Calculated properties

1. glassy In2O3, In atom (bonded to 5 O; 3.32 Å from the defect) at interstitial H (charge +1; as a hydroxyl; nearest metals In at 2.5 Å, In at 2.6 Å, In at 2.9 Å, In at 3.1 Å and In at 3.3 Å): LAK on r2SCAN geometries (remark: such values missed their lab check, which had only other elements; a learned potential made the glass; the structure isn't a minimum in HSE06) ¹¹⁵In quadrupolar coupling constant C_Q -123 MHz
2. amorphous InGaZnO4 of low density (4.75 g/cm³), Ga atom (bonded to 4 O; 3.33 Å from the defect) at an O vacancy (charge 0; the missing O was bonded to 2 In, 1 Ga and 1 Zn; nearest metals Zn at 1.8 Å, Ga at 1.9 Å, In at 2.6 Å, In at 2.6 Å and Ga at 3.3 Å): LAK on r2SCAN geometries (remark: such values missed their lab check; a learned potential made the glass) ⁷¹Ga C_Q -20.9 MHz